With GFN1-xTB (tight binding), we obtain for AlGaInP<sub>3</sub> (P3m1, No. 156) a shear modulus (Hill average) of 32.92 GPa, a Young's modulus (Hill average) of 85.50 GPa, an elastic constant C11 of 118.0 GPa, an elastic constant C12 of 47.53 GPa, an elastic constant C13 of 42.84 GPa and an elastic constant C33 of 134.4 GPa.